transition-state theory on RPBE//r2SCAN+rVV10 predicts that the etch step *NbF4 + *F → NbF5(g) (the Nb is an adatom, and takes F from the terrace) on Nb(110) with 7.3×10¹⁴ F/cm² on its terrace (1.23 nm² cell) (remark: not checked against measurements; a higher saddle may lie on the way; the products lie above the transition state) has a log10 of the rate constant for crossing the barrier (in s⁻¹) at 25 °C of -2.8, a log10 of the rate constant for crossing the barrier (in s⁻¹) at 250 °C of 3.9 and a log10 of the rate constant for crossing the barrier (in s⁻¹) at 600 °C of 7.5.

r2SCAN+rVV10 predicts that In-doped wurtzite ZnO with In on 4.17% of cation sites and charge-compensating vacancies on 2.08% of cation sites (stress-free, one quasi-random Zn45In2O48 cell, single domain) (remark: not checked against measurements) has an elastic stiffness coefficient c11 (Voigt notation) of 192 GPa, an elastic stiffness coefficient c12 (Voigt notation) of 121 GPa, an elastic stiffness coefficient c13 (Voigt notation) of 102 GPa, an elastic stiffness coefficient c33 (Voigt notation) of 173 GPa and an elastic stiffness coefficient c44 (Voigt notation) of 35 GPa.

r2SCAN meta-GGA gives GaAs (F-43m) with Cd on 3.7% of the Ga sites (8.1×10²⁰ cm⁻³) (periodic array of neutral dopants, at the undoped r2SCAN lattice, no spin-orbit coupling) (remark: not checked against measurements) a valence band edge shift due to doping (lowest split component) of -0.519 eV, a SW of the lowest VBM sublevel of 11 %, a ΔE on doping of the 2nd-lowest split VBM level of 0.149 eV and a spectral weight w of the second-lowest-lying state split from the VB edge of 88 %.

HSE06 on r2SCAN geometries predicts that an O vacancy (charge +1; the missing O was bonded to 2 In and 1 Ga; nearest metals Ga at 1.7 Å, In at 1.9 Å, In at 2.7 Å, Ga at 3.1 Å and Ga at 3.2 Å) in amorphous In-Ga oxide (In:Ga = 1:1) (remark: not checked against measurements; a learned potential made the glass; this form is never the stable one in HSE06) has an In, Ga and H hyperfine-induced ESR width (SD of the full spectrum about its centre) of 152.8 mT, an overall ESR hyperfine broadening from In, Ga and H nuclei (standard deviation σ, single dominant nucleus excluded) of 54.3 mT and an effective fraction of the ~180-atom cell over which the spin is delocalised (participation ratio) of 0.039.

PBEsol ΔSCF on r2SCAN+rVV10 geometries predicts that a surface O atom (bonded to H and Si, and to Zr of the adsorbate; level with the adsorbate-free surface's top heavy atom) beside the adsorbed product of the step O-Zr(C5H5)(NMe2)2* + H → O-Zr(C5H5)(NMe2)* + HNMe2 (earlier: ZrCp(NMe2)3 binds at O-H and loses NMe2 as HNMe2) on α-cristobalite SiO2(101) with 4.9 single silanols per nm² (coverage 0.61 per nm²) (remark: its lab check passed, but had no case like this; the product may have lower forms; less sure, as electrons probably drifted into a level that the hole pulls down) has an O 1s BE (vs. E$_{vac}$ of the adsorbate-free surface, one-point calibration to experiment) of 539.08 eV and an O 1s binding energy shift relative to the substrate peak of 1.14 eV.

transition-state theory on r2SCAN+rVV10 gives the reaction O-H* + HfCl4 → O-HfCl3* + HCl on OH-functionalized 4H-SiC(0001) with one group on each top-layer Si atom (0.98 nm² cell, gas at 10 Pa) (remark: this method missed its lab check on sticking probabilities; an unconfirmed saddle; on the hexagonally stacked one of this polytype's two terraces; with estimated vibrations) a log10 of net reaction events per site per second at 150 °C, disregarding competing reactions of 4.2, a log10 of net reaction events per site per second at 250 °C, disregarding competing reactions of 4.1, a log10 of net reaction events per site per second at 350 °C, disregarding competing reactions of 4.1 and a log10 of net reaction events per site per second at 450 °C, disregarding competing reactions of 4.0.

HSE06 (relaxed in HSE06) predicts that F_O in amorphous In-Ga-Zn-O (In:Ga:Zn = 1:1:2) (at an O site originally bonded to Ga at 1.86 Å, Ga at 1.88 Å, Zn at 1.99 Å, Fermi level at the conduction band minimum, against ½F2 and ½O2) (remark: a learned potential made the glass; not checked against measurements; one site in one model) has an E^f (q = +1) of -0.71 eV.

PBEsol ΔSCF on r2SCAN+rVV10 geometries predicts that a surface Co atom (bonded to 9 Co, and to Al of the adsorbate; level with the adsorbate-free surface's top heavy atom; one of 3 alike) beside reacted AlMe2Cl (split into CH3Al (on Co), CH3 (on Co) and Cl (on Co)) on clean Co(0001) (coverage 1.19 per nm²) (remark: its lab check passed, but had no case like this; other products may be lower; about the mean of a spin-split line) has a Co 2p3/2 binding energy shift relative to the substrate peak of -0.16 eV.

HSE06 hybrid DFT gives a Mo dopant on a Ga site in ZB gallium monoarsenide a nearest-neighbour Mo–As distance, charge state +1 of 2.45 angstrom, a Mo displacement from the ideal lattice site, charge state +1 of 0.11 angstrom, a nearest-neighbour Mo–As distance, charge state 0 of 2.48 angstrom, a Mo displacement from the ideal lattice site, charge state 0 of 0.06 angstrom, a nearest-neighbour Mo–As distance, charge state -1 of 2.41 angstrom and a Mo displacement from the ideal lattice site, charge state -1 of 0.00 angstrom.

scalar-relativistic r2SCAN gives a free pair of neutral zinc and molybdenum atoms (lowest electronic state found, classical scattering by the repulsive part of the potential, Zn striking Mo at rest, by laboratory energy) (remark: not checked against measurements) a S$_{n}$(E = 168 eV) of 335 eV Å², a S$_{n}$(E = 504 eV) of 620 eV Å², a S$_{n}$(E = 1681 eV) of 1140 eV Å² and a S$_{n}$(E = 5044 eV) of 1860 eV Å².

rev-vdW-DF2 gives an ordered monolayer of the alkyne C20H38 (R-C≡CH → RCC* + ½ H2, R = octadecyl) on clean W(110) (3.54 molecules per nm², 1 per cell) (remark: this kind of calculation missed its lab check; such tilts were far too large) a θ$_{tilt}$ of the chains (vs surface normal) of 50 deg.

r2SCAN meta-GGA gives a Ga atom (neighbours O at 1.81, 1.84, 1.84 and 1.85 Å; nearest metal Ga at 2.97 Å; 3.82 Å from the defect) at an O vacancy (charge +1; the missing O was bonded to 2 Ga and 1 Zn; nearest metals Ga at 1.8 Å, Ga at 1.9 Å, Zn at 2.6 Å, Ga at 3.5 Å and Ga at 3.8 Å) in amorphous Ga-Zn oxide (Ga:Zn = 1:1) (remark: not checked against measurements; a learned potential made the glass; this method's Ga and In couplings were 30 to 70% too small in two measured radicals; the isotropic part lacks core polarization; this form is never the stable one in HSE06) an isotropic hyperfine parameter for ⁶⁹Ga of -16.0 MHz, a smallest-magnitude ⁶⁹Ga A-tensor principal value of -15.4 MHz, a gallium-69 principal hyperfine parameter A of intermediate magnitude of -16.0 MHz and a largest-magnitude ⁶⁹Ga A-tensor principal component of -16.6 MHz.